Simulation summary

Ac₃ThO₆ in Ia3̄ by r2SCAN => ΔEf -3.62 eV atom⁻¹
Hg₂Mo₃I₇Br in P1̄ by r²SCAN+rVV10 => bulk modulus K 16 GPa
Zr₃Ni in Cmcm by revTPSS => net spin moment 0.00 μB/atom
rubidium perrhenate (RbReO₄) in Pbcn, (010) face by r²SCAN+rVV10 => ionisation energy 7.76 eV
SnGeAsTe in P4/mmm by r²SCAN+rVV10 => net spin moment 0.00 μB/atom
Co16Al15B in P2/c by r2SCAN => density 6.33 g cm⁻³, cohesive energy 4.71 eV atom⁻¹, DOS at EF 0.176 per eV per atom
CuInPb₂(010) slab in Ccce by r2SCAN => workfunction 3.94 eV
rock-salt scandium nitride in Fm3̄m by PBEsol => density 4.40 g cm⁻³, energy relative to competing phases -256 meV atom⁻¹, DOS at EF 0.03 per eV per atom [expt.: density 4.21 g/cm³ (B1)]
ScHfAsP in P4/nmm by r²SCAN+rVV10 => bulk modulus K 121 GPa
Mg₇Be₈InS₁₆ in P2 by r²SCANh => ΔEf -1.32 eV atom⁻¹
BaAlSi in P4/nmm by r2SCAN => cell volume per atom 30.2 A^3/atom
Ti3VC3N in Pmmm by r2SCAN => ΔEf -1.14 eV atom⁻¹
VSeS in Imma by r2SCAN => density 4.62 g cm⁻³, energy relative to competing phases 99 meV atom⁻¹, cohesive energy 4.26 eV atom⁻¹, DOS at EF 0.38 per eV per atom
Pd₇Se₄(221) slab in P2₁2₁2 by r2SCAN => surface energy γ 0.87 J/m^2
La3Al5SiO14 in P3 by r²SCAN+U ΔSCF, scaled to measurement => estimated energy of the first Ce³⁺ 4f–5d absorption band 3.51 eV
SrHgTe₂ in I4/mcm by r²SCAN+rVV10 => shear modulus of elasticity 23 GPa, modulus of elasticity in tension 58 GPa